Computed values

Within HSE06 ΔSCF on r²SCAN+rVV10 geometries, an O atom (bonded to O and Si of the surface) of reacted atomic O (turned into HO2 (with OH from the slab, on Si)) on α-quartz SiO2(10-10) (vicinal silanol density 7.6 nm⁻²) (surface coverage 0.76 nm⁻²) (remark: its lab check passed, but had no case like this; other products may be lower; less sure, as electrons probably drifted into a level that the hole pulls down) is found to have a core-level O 1s binding energy (from the vacuum level of the adsorbate-free surface, calibrated to one measured line) of 539.43 eV and a core-level O 1s binding-energy shift (relative to the substrate's own line) of 1.34 eV.

Within PBEsol ΔSCF on r²SCAN+rVV10 geometries, an O atom (in C4H10AlO; bonded to C and Al; accepting an H bond from O) of the adsorbed product of the step O-H* + AlMe2(OiPr) → O-AlMe(OiPr)* + CH4 on amorphous Ta2O5 with 4.7 OH per nm² (coverage 0.79 per nm²) (remark: its lab check passed, but had no case like this; one small patch, and a learned potential made the glass; the surface is metastable, as it has a lower form; the product may have lower forms) is found to have a core-level O 1s binding energy (from the vacuum level of the adsorbate-free surface, calibrated to one measured line) of 535.79 eV and a core-level O 1s binding-energy shift (relative to the substrate's own line) of 0.45 eV.

Within PBEsol ΔSCF on r²SCAN+rVV10 geometries, a surface O atom (bonded to 2 H and Al; donating an H bond to Cl; level with the adsorbate-free surface's top heavy atom; one of 2 alike) beside reacted HCl (split into Cl (with no bond to the surface) and H (on O)) on hydroxylated α-Al2O3(0001), with 5.1 terminal OH and 5.1 bridging OH per nm² (coverage 0.73 per nm²) (remark: its lab check passed, but had no case like this; other products may be lower) is found to have a core-level O 1s binding energy (from the vacuum level of the adsorbate-free surface, calibrated to one measured line) of 540.29 eV and a core-level O 1s binding-energy shift (relative to the substrate's own line) of 3.78 eV.

A surface O atom (bonded to H and 2 La; accepting an H bond from O, donating an H bond to O; 0.4 Å below the adsorbate-free surface's top heavy atom) beside the adsorbed product of the step OH* + H2O2 → OOH* + H2O on hydroxylated h-La2O3(0001) with 10.0 OH nm⁻² (surface coverage 0.83 nm⁻²) was studied in HSE06 ΔSCF on r²SCAN+rVV10 geometries (remark: its lab check passed, but had no case like this; one of several forms of this termination; the surface is metastable, as it has a lower form; the product may have lower forms; a little less sure, as it converged slowly), where its core-level O 1s binding energy (from the vacuum level of the adsorbate-free surface, calibrated to one measured line) equals 534.37 eV.